Computed values

## CeCuIn in P$\bar{6}$2m, (11$\bar{2}$1) surface plane
r2SCAN results
surface energy σ: 1.01 J/m^2

## ordered TiGe$_{0.5}$Si$_{1.5}$ in Pmmn, Cl$_{i}$ defect
r2SCAN results
remark: with the framework broken
Cl–host binding energy for a single guest atom: -4.65 eV

## ZnSnF$_{6}$ in R$\bar{3}$
r2SCAN results
net magnetic moment μ: 0.00 μB/atom

## Cu$_{6}$MoO$_{8}$ in Pm$\bar{3}$
HSE06 results
formation energy per atom: -0.84 eV atom⁻¹

## Mg$_{2}$InPN$_{4}$ in Pmn2$_{1}$
G0W0 from r2SCAN (with r2SCAN's spin-orbit coupling added) results
calculated minimum direct band gap (G0W0+SOC): 3.66 eV
smallest vertical gap minus band gap by single-shot GW including spin-orbit effects: 0.03 eV

## stannite Cu$_{2}$HgGeS$_{4}$ in I$\bar{4}$2m
r2SCAN+rVV10 results
ρ: 5.59 g/cc
energy relative to competing phases: -1 meV/atom
cohesive energy E$_{c}$: 3.54 eV atom⁻¹
observed: density 5.5339 g/cm³ (low-temperature tetragonal, calculated from X-ray cell)

## moncheite (PtTe$_{2}$)
optB88-vdW results
E$_{exf}$: 29.8 meV/Å^2

## CrB-type VB, (130) surface plane
r2SCAN results
workfunction: 4.69 eV

## rock-salt YAs in Fm$\bar{3}$m
r2SCAN results
bulk modulus K: 82 GPa

## ScMoO$_{4}$ in P$\bar{1}$
HSE06 results
calculated smallest direct band-gap energy E$_{g}$,dir: 1.92 eV

## Ti$_{5}$NbRh$_{6}$ in Immm
r2SCAN results
ρ: 8.87 g/cc
energy relative to competing phases: -13 meV/atom
cohesive energy E$_{c}$: 6.00 eV atom⁻¹
total density of states (TDOS) at E$_{F}$: 0.51 per eV per atom

## V$_{6}$IrSi in F4$_{1}$32, (331) surface plane
r2SCAN results
surface energy σ: 3.14 J/m^2

## CaRuO$_{4}$ in Cmcm
r2SCAN results
ρ: 4.43 g/cc
energy relative to competing phases: 110 meV/atom
cohesive energy E$_{c}$: 5.00 eV atom⁻¹
total density of states (TDOS) at E$_{F}$: 0.30 per eV per atom

## LiSrAgSiS$_{4}$ in I$\bar{4}$, (211) surface plane
r2SCAN results
surface energy σ: 0.55 J/m^2

## alpha-Ti$_{3}$AlC$_{2}$, isolated Se solute atom
r2SCAN results
C-site substitutional solution enthalpy of Se: 0.13 eV
E$_{sol}$(Se_C) at the solubility limit: 2.62 eV
ΔV per Se-for-C substitution: 13.4 Å^3

## Ti$_{2}$NbGa in Cmcm, (001) surface plane
r2SCAN results
workfunction: 4.31 eV

## Sc$_{3}$Ni$_{2}$Al$_{4}$ in P$\bar{6}$
r2SCAN results
calculated E$_{g}$: 0.00 eV

## Y$_{4}$N$_{3}$ in R$\bar{3}$m, spin-unpolarized
r2SCAN+D4 results
ρ: 5.46 g/cc
total density of states (TDOS) at E$_{F}$: 0.414 per eV per atom

## Y$_{5}$Ga$_{3}$ in P6$_{3}$/mcm
r2SCAN results
elongation of the Wulff shape: 1
flatness of the Wulff polyhedron: 1.14
area fraction of the dominant facet family in the Wulff shape: 31 %
weighted surface energy γ̄ (Wulff shape): 1.13 J/m^2
formation energy of a 5 nm nanoparticle: -0.352 eV atom⁻¹
degree of sphericity of the equilibrium crystal habit: 0.97

## Mn$_{2}$VSbO$_{6}$ in P2$_{1}$/c
r2SCAN+U results
net magnetic moment μ: 0.00 μB/atom

## Sc2RhGa in Fm-3m
r2SCAN results
ρ: 6.17 g/cc
energy relative to competing phases: 61 meV/atom
cohesive energy E$_{c}$: 4.90 eV atom⁻¹
total density of states (TDOS) at E$_{F}$: 0.50 per eV per atom

## Na2BeB2O5 in C2/c
r2SCAN results
ρ: 2.53 g/cc
energy relative to competing phases: -14 meV/atom
cohesive energy E$_{c}$: 5.81 eV atom⁻¹

## Cu$_{2}$BeSiTe$_{4}$ in I$\bar{4}$2m
derived from HSE06, and from the study of doping limits (r2SCAN+rVV10, against HSE06's band edges) results
separation of the n-type and p-type Fermi-level pinning energies: 0.35 eV

## chalcopyrite LiGaTe$_{2}$
r2SCAN+rVV10 results
ρ: 4.67 g/cc
energy relative to competing phases: -20 meV/atom
cohesive energy E$_{c}$: 3.13 eV atom⁻¹